DFT results

r2SCAN+rVV10 run on octafluorocyclobutane adsorbed on bare Co(0001), coverage 1.19 per nm², intact (remark: this method missed its lab check) finished: ΔE_ads (negative means binding) = -0.41 eV
vdW-DF2 run on PhSH adsorbed on Ru(0001), with a full layer of H in fcc hollows, coverage 0.99 per nm², intact (remark: not checked against measurements) finished: ΔE_ads (negative means binding) = -0.58 eV
rev-vdW-DF2//r2SCAN+rVV10 run on adsorbed Cl on the (2×1)-reconstructed Si(100) surface with each dimer atom capped by one H, coverage 0.85 per nm² (remark: not checked against measurements; a bond of the surface opens) finished: ΔE_ads (negative means binding) = -2.01 eV, adsorption energy using one-half the total energy of free Cl2 as the zero = -0.60 eV
HSE06-D3//r2SCAN+rVV10 run on (3-aminopropyl)triethoxysilane adsorbed on amorphous SiO2 with 4.1 Si-CH3 per nm², coverage 0.69 per nm², intact (remark: not checked against measurements; one small patch, and a learned potential made the glass) finished: ΔE_ads (negative means binding) = -1.01 eV
HSE06-D3//r2SCAN+rVV10 run on trifluoroacetylacetone (enol) adsorbed on hydroxylated monoclinic HfO2(-111), with 2.3 terminal OH and 2.3 bridging OH per nm², coverage 0.76 per nm², intact (remark: not checked against measurements; at best metastable, as a reacted form is lower in r2SCAN+rVV10) finished: ΔE_ads (negative means binding) = -1.44 eV
r2SCAN+rVV10 run on TaCl5 adsorbed on 4H-SiC(0001), with one OH on each top Si atom, coverage 1.02 per nm², intact (remark: not checked against measurements; an idealized termination) finished: ΔE_ads (negative means binding) = -0.47 eV
RPBE-D3//r2SCAN+rVV10 run on Hf(OtBu)4 adsorbed on amorphous Al2O3 with 7.2 OH per nm², coverage 0.45 per nm², intact (remark: not checked against measurements; partly dissociated, with a bond stretched by over 18%; one small patch, and a learned potential made the glass; the surface is metastable, as it has a lower form; a bond of the surface opens) finished: ΔE_ads (negative means binding) = -1.65 eV
ωB97M-V//r2SCAN+rVV10 run on EtNH2 adsorbed on a free monolayer of MoS2, coverage 0.72 per nm², intact (remark: not checked against measurements) finished: ΔE_ads (negative means binding) = -0.35 eV
r2SCAN+rVV10//rev-vdW-DF2 run on TiI3/TiSi(210) adsorption system (Si-terminated surface, crystal axes chosen so that b < c < a) (remark: the same calculation in rev-vdW-DF2 missed its lab check) finished: binding energy to the surface (negative if bound) = -3.67 eV, formation energy referenced to solid Ti and gas-phase HI and H2 = -6.49 eV
RPBE-D3//r2SCAN+rVV10 run on atomic O adsorbed on fluorinated rutile TiO2(110), with 5.2 terminal F and 5.2 bridging F per nm², coverage 0.87 per nm² (remark: not checked against measurements; depends on the slab's thickness; the surface is metastable, as it has a lower form) finished: ΔE_ads (negative means binding) = -1.02 eV, adsorption energy using one-half the total energy of free O2 as the zero = 1.88 eV
rev-vdW-DF2 run on atomic Cl adsorbed on Al/Ni-terminated NiAl(110) (remark: this method missed its lab check) finished: binding energy to the surface (negative if bound) = -3.32 eV, E_f (vs. HCl(g), H2(g)) = -1.05 eV
r2SCAN+rVV10 run on EtCOOH adsorbed on hydroxylated monoclinic ZrO2(-111), with 4.5 bridging OH per nm², coverage 0.75 per nm², intact (remark: not checked against measurements; at best metastable, as a reacted form is lower in r2SCAN+rVV10; a bond of the surface opens) finished: ΔE_ads (negative means binding) = -1.54 eV